| crystal | symmetry | method | result | measured |
|---|---|---|---|---|
| trigonal bismuth indium selenide (Bi2In2Se5) | P-3m1, #164 | r²SCAN+rVV10 | rigidity modulus 19.2 GPa; Young's modulus 49.7 GPa; Poisson coefficient 0.29; theoretical density 7.09 g/cc; bulk modulus 38.2 GPa; universal elastic anisotropy (A_U) 0.80 | - |
| monoclinic Ge2BrCl3 | C2/m, #12 | r²SCAN+rVV10 | main component V_zz of the EFG tensor at Br -23.2 ×10²¹ V/m²; electric field gradient asymmetry η at the bromine nucleus 0.19; magnitude of the Br quadrupole coupling constant 173 MHz; maximum bromine nuclear quadrupole resonance (NQR) frequency 87.2 MHz | - |
| Ce2IrPdGe4 | Amm2 | r²SCAN | Pd 4d orbital occupancy per atom 9.2; occupied Pd 4d band centre relative to E_F -3.97 eV; Ge 4s orbital occupancy per atom 1.4; occupied Ge 4s band centre relative to E_F -8.93 eV; Ge 4p orbital occupancy per atom 2.7; occupied Ge 4p band centre relative to E_F -3.21 eV | - |
| rhombohedral cesium calcium nickel chloride (Cs2CaNiCl6) | R-3m, #166 | r²SCAN+U+rVV10 | net spin moment 0.0 μB per atom | - |
| orthorhombic perovskite BaCeO3 | Pnma, #62 | HSE06 | computed VBM–CBM gap 4.1 eV | optical gap = 3.1 eV (powder, onset of absorption edge, air-annealed, optical transmission) |
| trigonal lead protactinium oxide (PbPa2O6) | P-3m1, #164 | r²SCAN | electron effective mass m* 13.00 m₀ | - |
| cubic Ba2B12H12 | Fm-3, #202 | r²SCAN | free-carrier plasma energy without interband screening 1.38 eV; lowest volume plasmon energy E_p 1.80 eV; width Δ(ħω) of the transparency band above the plasmon 0.12 eV; solar absorptivity of the opaque material 74 %; T_lum (film thickness 10 nm) 85 %; absorptive part ε_2 of the interband dielectric function averaged from 800 to 2500 nm 8.5 | - |
| orthorhombic Gd2RhAu intermetallic | Amm2, #38 | r²SCAN | saturation magnetic polarisation J_s 1.87 T; spin polarization of the density of states at the Fermi level 7 % | - |
| monoclinic NaZnPO4 | P21/c, #14 | r²SCAN | energy spacing of the two uppermost valence bands 0.00 eV | - |
| tetragonal VFe6Al intermetallic | P4/mmm, #123 | r²SCAN | V 3d orbital occupancy per atom 3.9; occupied V 3d band centre relative to E_F -2.63 eV; Fe 3d orbital occupancy per atom 6.8; occupied Fe 3d band centre relative to E_F -2.73 eV; Al 3p orbital occupancy per atom 2.9; occupied Al 3p band centre relative to E_F -3.71 eV | - |
| triclinic C14H11NO3S | P-1, #2 | r²SCAN+rVV10 | electron effective mass m* 8.10 m₀ | - |
| orthorhombic BaCd2 intermetallic | Imma, #74 | r²SCAN | first-neighbor distance r(Cd–Cd) 3.00 Å; Ba–Cd nearest-neighbor distance 3.57 Å | - |